{"compound": "clean Au(111)", "system": "Cl atom (bonded to 3 Au of the surface) of the adsorbed product of the step MoO2Cl2 → MoO2Cl* + Cl*, coverage 0.86 × 10¹⁴ cm⁻²", "method": "r2SCAN ΔSCF on r2SCAN+rVV10 geometries", "remark": "its lab check passed, but had no case like this; the real surface's full reconstruction is left out; the product may have lower forms", "Cl 2p3/2 core-level binding energy relative to EF (calibrated against one experimental peak) [eV]": 197.45}
{"compound": "amorphous In-Ga-Zn oxide (In:Ga:Zn = 1:2:1)", "system": "O atom (bonded to 2 In and 2 Zn; 3.09 Å from the defect) at interstitial H (charge -1; as a hydroxyl; nearest metals Zn at 2.5 Å, Zn at 2.5 Å, Ga at 2.6 Å, Ga at 2.6 Å and Ga at 2.9 Å)", "method": "DFT (r2SCAN)", "remark": "such values missed their lab check; a learned potential made the glass; metals trap two of the electrons, and in HSE06 such forms are almost never as stable as charge +1; includes a lasting rearrangement of the glass", "nuclear quadrupole coupling constant C_Q of ¹⁷O [MHz]": 3.55, "EFG asymmetry parameter η": 0.56}
{"compound": "baddeleyite-type HfO₂", "system": "copper–lanthanum defect pair (Cuᵢ–La_{Hf}), total spin moment of 0 μB in the +2 charge state and 1 μB in the +1 charge state, with a metastable structure in the +1 charge state", "method": "hybrid DFT (HSE06)", "(+1/+2) CTL above the VBM [eV]": 0.97, "(+1/+2) CTL below the CBM [eV]": 4.75}
{"compound": "a free-standing (001) film of 6 cation layers cut from tetragonal (P42/nmc) Hf0.5Zr0.5O2", "system": "indexed on a 3.6 × 3.6 × 5.2 Å cell, Hf and Zr in alternate planes, with 1 HF taken up on each face per 26 Å² cell", "method": "LDA on r2SCAN+rVV10 geometries", "remark": "not checked against measurements; the film left that phase as it relaxed, and what it became depends on the search; sensitive to the arrangement of H", "absolute value of the vacuum-level discontinuity across the film [eV]": 0.12}
{"compound": "wurtzite ZnO", "system": "substitutional osmium on the zinc site, total spin moment of 1 μB in the +3 charge state and 0 μB in the +2 charge state", "method": "DFT (r2SCAN)", "remark": "the carrier changes its orbital on the way; such barriers missed their lab check, and real ones can be far lower", "ΔEb for e⁻ capture (Marcus), initial charge state +3 [eV]": 0.03, "hole capture barrier Eb (classical, CCD, initial charge state q = +2) [eV]": 0.07, "Marcus barrier for valence-band hole capture by the +2 charge state [eV]": 0.06}
{"compound": "ordered Ga₀.₂₅Al₀.₇₅P", "space_group": "#215", "system": "substitutional cadmium on the aluminum site, ordered alloy", "method": "DFT (r2SCAN)", "Q_Bader(Cd), q = 0 [e]": 0.60, "Q_Bader(Cd), q = -1 [e]": 0.59}
{"compound": "Hf₂Si₂O₅N₂ in the amorphous state", "system": "one H2O molecule, in the limiting constriction of one cell, whose centre lies 1.18 Å from the nearest atom of the undistorted network, shortest contact 1.79 Å for H···O", "method": "PBE0-D3(BJ) on r2SCAN+rVV10 geometries", "remark": "not checked against measurements; a learned potential made the glass; bonds of the glass change; for the intact gas, which may also react with the glass; the gas reacts beyond the saddle", "gas permeation barrier, taken as the maximum insertion energy along the easiest path through the glass with respect to the free gas [eV]": 2.28, "Ea for diffusion (highest transition state on the easiest route through the glass vs. the most stable site) [eV]": 3.11}
{"compound": "perovskite BaTiO3 with 4 La for Ba and 4 Sc for Ti in 8 formula units", "system": "one quasi-random cell, stress-free, space group Cc", "method": "DD-PBE0 on r2SCAN+rVV10 geometries", "remark": "not checked against measurements", "theoretical energy gap [eV]": 4.29}